Task: estimate the r2SCAN+rVV10 result for the polar Pca2₁ phase of Hf0.5Zr0.5O2 with 6.25 cat.% Ge ((111) film, equibiaxial strain +1%, one SQS realization, cell contents Hf15Zr15Ge2O64).
Answer: mean Bader charge of Ge 2.52 e, mean Bader charge of Hf 2.73 e, mean Bader charge of Zr 2.69 e and mean Bader charge of O -1.35 e